First-principles data

compound, symmetry, functional, volume [Å³/atom]
TaCuSi, P6₃/mmc, HSE12s, 14.1